Computed values

With G0W0 from r2SCAN, we obtain for zinc germanium diphosphide [P-42c, No. 112] (start: r²SCAN) a lowest direct r2SCAN+G0W0 bandgap of 1.39 eV and a r2SCAN-based G0W0 direct–fundamental gap difference of 0.36 eV. Experiment gives ZnGeP2 (I-42d) a smallest direct gap of 2.39 eV (300 K, reflectance spectra).